Simulation summary

CdSrK2Sb2 [Pmc2_1]; r2SCAN+rVV10; average volume per atom: 33.1 Å³/atom
SnScFe2O6 [P1]; r2SCAN+U; average volume per atom: 11.3 Å³/atom